First-principles data

With DFT (r2SCAN), we obtain for tetragonal Pt5HgAs (No. 123) a magnetic moment of 0.00 μB per atom.
Calculations on tetragonal NaIn2Pb (No. 123) with DFT-PBE yield a magnetic moment of 0.00 μB per atom.
With r2SCAN+rVV10, we obtain for BaCdBiP (I4/mmm) a magnetic moment of 0.00 μB per atom.
Calculations on tetragonal CuGaSi2As4 (No. 112) with hybrid DFT (HSE06) yield a magnetic moment of 0.00 μB per atom.